Simulation summary

We ran OFR2 on a neutral V_{Mo} center in Ti2MoSi2 (P4/mbm, #127) (40 atoms per supercell, pure elements as reference) (remark: doubtful: it includes the strain energy of another functional's geometry) and found that its defect formation energy is 2.80 eV.
We ran OFR2 on Cu3Si (1 1 1) (Pm-3m, #221) (thickness t = 10.4 Å) and found that its work function is 4.79 eV.
When an In_{Mg} center in MgTaPd6 (P4/mmm, #123) (substituted fraction x = 1/4) is calculated with MACE-MPA-0 (machine-learned potential), the substitution energy is 0.19 eV.
When Ge3Sn5 (I-42m) is calculated with OFR2, the density of states within about 0.4 eV of the Fermi level is 0.068 states/eV per atom.
We ran PET-OMat-S (machine-learned potential) on Au8CdInSb6 (Immm, #71) and found that its transverse speed of sound in a polycrystal is 1.150 km/s and its elastic Debye temperature is 135.1 K.
When a neutral V_{Sr} center in Sr2TiTaO6 (Fm-3m, #225) (30 atoms per supercell) is calculated with BEEF-vdW, the density of states within about 0.4 eV of the Fermi level is 0.179 states/eV per atom.
When the (001) surface of HfVGe (P4/nmm) (14.4 Å film) is calculated with PBEsol, the surface energy is 2.45 J/m2.
When Y3GeTe2 (1 0 0) (Immm, #71) (thickness t = 4.2 Å) is calculated with HSE06 (remark: doubtful: it includes the strain energy of another functional's geometry), the surface energy is 0.91 J/m2.
We ran PBEsol on a (010) film of AcLaS4 (about 8 Å thick (on the ordered crystal's own axes)) and found that its electron affinity is 2.95 eV.
When Cd3ZnSe4 (Amm2) is calculated with B3LYP, the theoretical widest gap near the Fermi level is 1.775 eV and the theoretical gap between filled and empty levels is 1.775 eV.
When L12 Mn3Sb (1 1 1) (Pm-3m, #221) (thickness t = 6.5 Å) is calculated with PBEsol, the density of states within about 0.2 eV of the Fermi level is 1.225 states/eV per atom, the spin polarisation near the Fermi level is -9.93 % and the largest spin moment on one atom is 2.023 μB.
When Co3Ga2Al (P4/mmm, #123) is calculated with PET-OMat-S (machine-learned potential) (remark: without LO-TO splitting), the top optical phonon is 348 cm-1.
We ran N12 on Sr4CaTe5 (1 1 0) (I4/mmm, #139) (thickness t = 9.8 Å) and found that its electron affinity is 2.33 eV.
When HgSe (1 0 0) (Pmmn, #59) (thickness t = 10.8 Å) is calculated with LDA (remark: doubtful: it includes the strain energy of another functional's geometry), the surface energy is 0.28 J/m2.
We ran HSE06 on Fe2HfF8 (1 1 0) (I-42m, #121) (thickness t = 10.4 Å) and found that its mean distance to the nearest neighbour is 1.999 Å, its distance between the film's outermost nuclei is 10.14 Å and its shortest distance between two atoms is 1.809 Å.
We ran PET-OMat-S (machine-learned potential) on a neutral V_{In} center in Mg3Ir2RhIn3 (P-62m, #189) (27 atoms per supercell, pure elements as reference) and found that its defect formation energy is 1.64 eV.